Simulation summary

crystal & space group & system & theory & remark & result \\
\hline
WF4 adsorbed on Si-terminated tetragonal WSi2(112) & - & - & RPBE//rev-vdW-DF2 & the same calculation in rev-vdW-DF2 missed its lab check on binding energies; some starts fell apart, so it may be short-lived & harmonic free energy of adsorption at 10 Pa (200 °C) -0.43 eV; harmonic free energy of adsorption at 10 Pa (300 °C) -0.17 eV; harmonic free energy of adsorption at 10 Pa (400 °C) 0.09 eV \\
H-covered GaP(001)-2×2 & - & reaction PH3(g) + H* → PH2* + H2(g) (exchange with a surface group; the molecule's H atom bonds to the surface group's H atom, and the rest of the molecule stays on the surface) at a surface P atom, one H on each dimer, 1.18 nm² cell & ωB97M-V//r2SCAN+rVV10 & not checked against measurements & adsorption energy before reaction (negative if bound) -0.38 eV; reaction energy (from the separated reactants to the separated products) 0.52 eV; reaction energy (from the separated reactants to the adsorbed products, before desorption) 0.46 eV; desorption energy of the gaseous product 0.06 eV \\
Nb(110) with 3.3 F per nm² on its terrace & - & etch step *NbOF + *F → NbOF2(g) (the Nb is an adatom, and takes F from the terrace), 1.23 nm² cell & r2SCAN+rVV10 & not checked against measurements; a higher saddle may lie on the way; the open-shell product is less sure & overall barrier (largest rise from any state to a later one, desorption included) 5.00 eV \\
a-SiO$_2$ with 4.1 F atoms/nm² & - & etch step (*O)SiF3 + HF(g) + NH3(g) → *OH + NH3(g) + SiF4(g) (HF breaking the last Si-O back bond, with NH3 as the proton's relay; once the site has reacted with 1 HF), Si center with bond distances of 1.56, 1.57 and 1.57 Å to F and 1.61 Å to O before reaction, 1.61 Å bond cleaved, 1.45 nm² simulation cell & RPBE//r2SCAN+rVV10 & r2SCAN+rVV10 missed its lab check on barriers; a barrierless path may exist; a higher saddle may lie on the way; one patch of a glass that a learned potential made; one site of one small amorphous model; the saddle covers only a later part of the step; the surface is metastable, as it has a lower form & transition-state energy (relative to the separated reactants) -0.49 eV \\
ZnO (zinc(II) oxide) & - & point defect V$_{\mathrm{Zn}}$, total spin moment of 2 μB in the 0 charge state and 1 μB in the -1 charge state & HISS & such values missed their lab check & relaxation energy (charge 0, from the geometry of charge -1) 0.91 eV; Huang Rhys factor (charge 0, from the geometry of charge -1) 29; effective phonon energy (charge 0, along the 0/-1 configuration coordinate) 27 meV; relaxation energy (charge -1, from the geometry of charge 0) 1.08 eV; Huang Rhys factor (charge -1, from the geometry of charge 0) 29; effective phonon energy (charge -1, along the 0/-1 configuration coordinate) 33 meV \\
the gas-phase reaction Ti(MeCp)(NEt2)3 → Ti(MeCp)(NEt2)2 + NEt2 & - & - & ωB97M-V//PBE0-D3(BJ) & not checked against measurements & bond dissociation enthalpy at 298 K 246.1 kJ/mol; Gibbs energy of reaction at 298 K and 1 bar 176 kJ/mol; Gibbs energy of reaction at 500 K and 1 bar 130 kJ/mol; Gibbs energy of reaction at 700 K and 1 bar 85 kJ/mol \\
SiCl4 adsorbed on bare Ni(111) & - & coverage 1.20 per nm², intact & r2SCAN+rVV10 & at best metastable, as a reacted form is lower in r2SCAN+rVV10 & net Bader charge on the adsorbate -0.04 e; work function change on adsorption -0.63 eV; magnitude of the adsorbate's Hirshfeld spin moment 0.03 μB \\
DB_Si (Ge2O back-bond configuration) near the Si$_{0.75}$Ge$_{0.25}$(001)/SiO$_2$/HfO$_2$ interface (Si$_{0.75}$Ge$_{0.25}$ at the in-plane lattice constant of Si) & - & interface 4: lower (001) face of Si$_{0.75}$Ge$_{0.25}$ abutting SiO$_2$, 0.4 Å into Si$_{0.75}$Ge$_{0.25}$ & HSE06 hybrid DFT & one site in one model; one charge is only metastable; this method failed its lab check on Si and SiC & transition level above valence band of Si0.75Ge0.25 (+1/0) -0.04 eV \\
MoO$_2$Cl* → MoO$_2$* + Cl* on the Si-terminated Mo$_3$Si(110) surface & - & - & harmonic transition-state theory on r2SCAN+rVV10//rev-vdW-DF2 & the same calculation in rev-vdW-DF2 missed its lab check on barriers & log10 of the forward rate constant in s⁻¹ (200 °C) 8.3; log10 of the forward rate constant in s⁻¹ (300 °C) 9.1; log10 of the forward rate constant in s⁻¹ (400 °C) 9.6; log10 of the backward rate constant in s⁻¹ (300 °C, per site at unit coverages) 9.1 \\
CHNH adsorbed on the Al/Sc termination of Al$_3$Sc(111) & - & - & optB88-vdW//rev-vdW-DF2 & the same calculation in rev-vdW-DF2 missed its lab check & formation energy (against CH4(g), NH3(g) and H2(g)) 0.78 eV \\
decomposition of adsorbed Al(CH$_3$)$_2$ to adsorbed Al(CH$_3$) and adsorbed CH$_3$ on Al/Ni-terminated NiAl(110) & - & - & rev-vdW-DF2 & this method missed its lab check & activation barrier from the adsorbed reactant 0.42 eV \\
amorphous InGaZnO$_4$ with a low mass density of 5.24 g cm⁻³ & - & O atom (bonded to 1 Ga and 2 Zn; to 1 In, 1 Ga and 2 Zn without the defect; 2.41 Å from the defect) at interstitial H (charge -1; as a hydroxyl; nearest metals Ga at 2.4 Å, Zn at 2.5 Å, Ga at 3.1 Å, Ga at 3.6 Å and Zn at 3.6 Å) & r2SCAN meta-GGA & such values missed their lab check; a learned potential made the glass; it may ionize in a larger cell; metals trap two of the electrons, and in HSE06 such forms are almost never as stable as charge +1; includes a lasting rearrangement of the glass; the sign means little, as η is near 1 & quadrupole coupling C_Q of ¹⁷O -4.94 MHz; field-gradient asymmetry η 0.95 \\
one In atom on free-standing monolayer 1H-MoTe2 with two Te vacancies, one in each face and as close as they can be & - & where it lands, in a periodic sheet of 61 atoms & HSE06+rVV10 on r2SCAN+rVV10 geometries & - & highest filled level relative to the vacuum (on the atom's side) -5.05 eV; lowest empty level relative to the vacuum (on the atom's side) -3.99 eV \\
gas-phase dissociative electron attachment e⁻ + SH(NEtMe) → S(NEtMe)⁻ + H & - & - & B2GP-PLYP-D3(BJ)//ωB97X-D3(BJ) & not checked against measurements & thermochemical threshold energy at 0 K 1.65 eV \\
isolated neutral Mo–Sb diatomic system & - & lowest-lying state found, unrestricted orbitals & scalar-relativistic r2SCAN & - & expectation value of S² (0.35 Å apart) 3.77; expectation value of S² (0.4 Å apart) 0.77; expectation value of S² (0.45 Å apart) 0.85; expectation value of S² (0.5 Å apart) 15.77; expectation value of S² (0.6 Å apart) 0.75; expectation value of S² (0.7 Å apart) 0.75 \\
first intermediate in the aqueous cleavage of the Si-O bond of SiF3-OSiF3 (a cluster model of SiO2) by water & - & 3 further explicit waters, in pure water, associative path; at this point: adduct & ωB97M-V/SMD//B3LYP-D4 & - & Si-O Wiberg bond order (bond to the leaving group) 0.62; intrinsic atomic orbital charge on the central Si 2.05 e; intrinsic atomic orbital charge on the leaving O -1.02 e \\
thermal ALD of Ru on Ru(0001) from Ru(cymene)(tmm), then O2, then H2 & - & doses: 10 Pa for 2 s then 100 Pa for 10 s then 100 Pa for 10 s, with 5 s purges, cymene: p-cymene, tmm: trimethylenemethane & a mean-field microkinetic model on optB88-vdW//rev-vdW-DF2 (worse than guessing on published processes) & this model missed its lab check; the model has no sink for the precursor's carbon, so any that stays limits growth & lowest temperature of the ALD window (scanned from 50 to 400 °C) 200 °C \\
Si(110), with one H on each top Si atom & - & recoil ejection of SiH from the surface, kick 50° from the outward normal at a random open azimuth to the group SiH as a whole, which has 3 Si-Si bonds to the surface and whose Si lies 1.22 Å below the highest atom, 1.25 nm² cell at 0 K, one trajectory after a recoil of 12.64 eV & r2SCAN molecular dynamics & - & greatest force pulling the SiH back 2.39 eV/Å; rise of the SiH at the greatest force 1.13 Å; angle of its flight from the normal (as the SiH comes clear) 71 degrees; kinetic energy of its lateral motion (as the SiH comes clear) 2.37 eV; kinetic energy of its rotation and vibration (as the SiH comes clear) 0.20 eV; kinetic energy of the slab (as the SiH comes clear) 1.65 eV \\
gaseous SiEt(NMe2)3⁺ & - & doublet, cation of: tris(dimethylamino)(ethyl)silane & ωB97X-D3(BJ) & - & largest N-Si-N angle 110 degrees \\
the reaction CH3NC(CH2)NCH2* → CH3NCCH2* + CH2N* on Si-terminated NiSi2(111) & - & - & rev-vdW-DF2 & - & N-C distance in the transition state (breaking bond) 1.93 Å; magnitude of the transition state's imaginary frequency (rigid slab) 284 cm-1; net Bader charge on the adsorbate in the transition state -1.81 e; zero-point correction to the forward barrier -0.08 eV \\
(111)-oriented CaF$_2$ surface & - & ligand transfer F* + SiCl4 → Cl* + SiFCl3, which hands Cl to a top Ca atom (originally bonded to 7 F), in-plane supercell area: 1.52 nm2 & ωB97M-V//r2SCAN+rVV10 & not checked against measurements & adsorption energy before reaction (negative if bound) -0.45 eV; reaction energy (from the separated reactants to the separated products) -0.72 eV; reaction energy (from the separated reactants to the adsorbed products, before desorption) -1.13 eV; desorption energy of the gaseous product 0.40 eV \\
AlN(0001) with its top Al layer fully capped by NH$_2$ and NH$_3$ in a 3:1 ratio & - & surface N atom (bonded to 3 H and Al; donating an H bond to Cl, donating 2 H bonds to N; 0.1 Å below the adsorbate-free surface's top heavy atom) beside reacted HCl (split into Cl (with no bond to the surface) and H (on N)), surface coverage 1.00 nm⁻² & PBEsol ΔSCF on r2SCAN+rVV10 geometries & its lab check passed, but had no case like this; the slab has an unscreened polarization field; the slab's own field lowers the top's lines by roughly 0.55 eV against the substrate's; other products may be lower & core-level N 1s binding energy (from the vacuum level of the adsorbate-free surface, calibrated to one measured line) 402.88 eV; core-level N 1s binding-energy shift (relative to the substrate's own line) 2.04 eV \\
V_Zn + 2H complex near the amorphous Al$_2$O$_3$/amorphous InGaZn$_4$O$_7$ interface & - & a-InGaZn$_4$O$_7$ side of interface 1, d = 2.4 Å & r2SCAN meta-GGA & one site in one model; one charge is only metastable; the glass itself may hold the carrier; the same calculation in HSE06 missed its lab check & transition level above valence band of amorphous InGaZn4O7 (+1/0) -0.54 eV \\
H_i defect in amorphous Ga-Zn oxide, cation ratio Ga:Zn = 1:1 & - & mean over samples & DD-PBE0 + transition-state theory with r2SCAN prefactors & a learned potential made the glass; the activation energy is too high, to judge by measurements & log10 of the defect's diffusivity in cm²/s (at 100 °C, Fermi level at the conduction band minimum, with trapping at charge -1) -27.6; log10 of the defect's diffusivity in cm²/s (at 200 °C, Fermi level at the conduction band minimum, with trapping at charge -1) -22.0; log10 of the defect's diffusivity in cm²/s (at 300 °C, Fermi level at the conduction band minimum, with trapping at charge -1) -18.3; log10 of the defect's diffusivity in cm²/s (at 400 °C, Fermi level at the conduction band minimum, with trapping at charge -1) -15.7 \\
P substituting for Ru at the Σ3 (111)[1-10] symmetric tilt grain boundary in RuAl with the CsCl structure & - & solute at its minimum-energy site, area per solute 0.62 nm² & r2SCAN meta-GGA & - & shortest P-Ru distance from the solute 2.29 Å; shortest P-Al distance from the solute 2.50 Å; Bader charge of the P solute -1.15 e; Voronoi volume of the P solute 13.3 Å³ \\
gaseous ZnCl(SMe2) & - & name: chloro(dimethyl sulfide)zinc & ωB97M-V//ωB97X-D3(BJ) & not checked against measurements & adiabatic ionization energy 5.95 eV \\
hafnon (hafnium orthosilicate) & - & point defect V$_{\mathrm{O}}$, charge +1, spin 1/2, about Cs symmetry, nucleus: O with 1 Si at 1.61 Å and 2 Hf at 2.13 to 2.29 Å, 1.61 Å from the atom with the most spin, mean of 2 alike & DD-PBE0 on HSE06 geometries & this charge is never the stable one & isotropic ¹⁷O hyperfine coupling a -30.1 MHz; axial ¹⁷O hyperfine coupling b (A∥ = a + 2b) -9.30 MHz; quadrupole coupling eQVzz/h of ¹⁷O -3.11 MHz; net spin on the atom (in its Voronoi cell) 0.054 electrons \\
4H-carborundum & No. 186 & point defect Zn$_{\mathrm{C}}$, 2b site, CN = 4 (Si), d$_{avg}$ = 1.88 Å & r2SCAN with HSE06 band edges & a charge may not be stable; an unsure finite-size correction; the host's gap may be too narrow & transition level above valence band (+4/+3) 0.25 eV; transition level below conduction band (+4/+3) 2.89 eV \\
am-Al$_2$O$_3$ with a surface OH concentration of 7.2 per nm² & - & C atom (in C3H9Si; bonded to 3 H and Si; one of 3 alike) of reacted SiMe3Cl (split into C3H9Si (on O) and Cl (with no bond to the surface)), surface coverage 0.90 nm⁻² & HSE06 ΔSCF on r2SCAN+rVV10 geometries & not checked against measurements; one small patch, and a learned potential made the glass; the surface is metastable, as it has a lower form; other products may be lower & core-level C 1s binding-energy shift (relative to C bonded to 3 H and Si in gaseous SiMe3Cl) -0.98 eV \\
wurtzite AlN with 16.7% In on the cation sublattice & - & (0001) film, biaxial strain ε = +1%, one quasi-random cation arrangement in an Al$_{40}$In$_8$N$_{48}$ cell & r2SCAN+rVV10 & - & mean Born effective charge of Al (perpendicular to c) 2.56 e; mean Born effective charge of Al (along c) 2.70 e; mean Born effective charge of In (perpendicular to c) 2.65 e; mean Born effective charge of In (along c) 2.91 e; mean Born effective charge of N (perpendicular to c) -2.58 e; mean Born effective charge of N (along c) -2.73 e \\
GaN (gallium(III) nitride) & - & point defect O$_{\mathrm{i}}$, charge -2, atom: O with 3 Ga at 1.89 Å and 3 N at 2.36 to 2.37 Å, part of the defect & r2SCAN meta-GGA & - & Bader charge of O (ground state) -1.36 e \\
BBB* → B2* + B* on the Si-terminated CoSi$_2$(111) surface & - & - & harmonic transition-state theory on rev-vdW-DF2 & this method missed its lab check on barriers; a pose that displaces a surface atom is lower; the saddle has no imaginary mode on a rigid slab; the surface itself rearranges; a lower path, on which other bonds change too, may exist & log10 of the forward rate constant in s⁻¹ (200 °C) 3.9; log10 of the forward rate constant in s⁻¹ (300 °C) 5.4; log10 of the forward rate constant in s⁻¹ (400 °C) 6.4 \\